Simulation summary

Sr6CuN [#12] | r²SCAN | mean distance from the Cu site to its 6 nearest neighbours: 3.087 Å